{"compound": "HfTi2Re", "space_group": "Immm", "method": "MACE-MPA-0 (machine-learned potential)", "remark": "without LO-TO splitting", "top zone-centre optical mode [cm⁻¹]": 263}
{"compound": "dipotassium ditelluride", "space_group": "Pbam", "system": "(001) in-plane biaxial strain of -2.4%, no out-of-plane cell relaxation", "method": "DD-PBE0", "calculated energy band gap [eV]": 1.66}
{"compound": "orthorhombic zirconium(IV) molybdate", "method": "MGGAC", "calculated energy band gap [eV]": 3.80}
{"compound": "ZrV3In2C2", "space_group": "P3m1", "method": "PET-MAD-S 1.6 (machine-learned potential)", "Hill shear modulus [GPa]": 86.74, "Young's modulus (Voigt–Reuss–Hill average) [GPa]": 212.8, "elastic stiffness c11 [GPa]": 241.8, "elastic stiffness c12 [GPa]": 72.59, "elastic stiffness c13 [GPa]": 74.65, "elastic stiffness c33 [GPa]": 239.4}
{"compound": "SrCaLa4In2N2", "space_group": "I4/mmm", "method": "PBEsol", "DOS near E_F (about ±0.4 eV) [states/eV per atom]": 0.582, "Hill shear modulus [GPa]": 41.37, "Young's modulus (Voigt–Reuss–Hill average) [GPa]": 102.1, "maximum zone-centre vibrational frequency of the computational cell [cm⁻¹]": 361.8, "isotropic Poisson ratio (VRH)": 0.234, "polycrystalline longitudinal elastic wave velocity v_l [km/s]": 4.437}
{"compound": "BaCuZn2", "space_group": "R-3m", "method": "r²SCAN", "calculated energy band gap [eV]": 0.00}
{"compound": "BaTaNbO6", "space_group": "Cm", "method": "GW (G0W0@HSE06)", "calculated min. direct gap [eV]": 6.186}
{"compound": "FrLuSe2", "space_group": "R-3m", "system": "(10-10) in-plane biaxial strain of +1.6%, no out-of-plane cell relaxation", "method": "r²SCAN", "static ε_r": 13.1}
{"compound": "TiIrRuGe", "space_group": "I-4m2", "method": "PET-OMat-S (machine-learned potential)", "E_form [eV/atom]": -0.60}
{"compound": "TiIrCu", "space_group": "Cmcm", "system": "lattice parameters set to ZrIrCu values", "method": "HSE06", "remark": "without LO-TO splitting", "top zone-centre optical mode [cm⁻¹]": 227}
{"compound": "B2 PdIn", "system": "-0.8% [110] uniaxial strain", "method": "SevenNet-l3i5 (machine-learned potential)", "strain-induced change in total energy [meV per atom]": 0.029, "uniaxial stress σ (positive in tension) [GPa]": -0.065}
{"compound": "AgCdGaSe3", "space_group": "Cm", "method": "r²SCAN", "lattice parameter along the a axis [Å]": 13.92, "b [Å]": 4.111, "cell parameter along the c axis [Å]": 6.120, "mass per unit volume [g/cm3]": 5.556, "avg. NN distance r_NN [Å]": 2.481, "average distance between Ag and its 4 nearest neighbours [Å]": 2.644}
{"compound": "Cu2InAlSe2S2", "space_group": "P1", "method": "TASK", "hole effective mass (harmonic mean over directions) [m_0]": 0.681}
{"compound": "metallic silver", "method": "r²SCAN", "electrical resistivity at 300 K [μΩ-cm]": 1.8, "expt.": "resistivity 1.59 μΩ cm (DC)"}
{"compound": "CaZnSi2N4", "space_group": "I-4", "method": "rMGGAC", "m_e* [m_0]": 0.37}
{"compound": "Pb3SnO6", "space_group": "R-3", "system": "at a pressure of 6 GPa", "method": "HSE06", "volumetric change [%]": -4.329}